First-principles data

| Compound | Symmetry | Case | Functional | On-site force constant of Ce (softest direction) [eV/Å²] | On-site force constant of Ce (intermediate direction) [eV/Å²] | On-site force constant of Ce (stiffest direction) [eV/Å²] |
|---|---|---|---|---|---|---|
| wurtzite AlN | #186 | cerium substituting for aluminum, q = +1 | r2SCAN meta-GGA | 20.1 | 21.7 | 21.7 |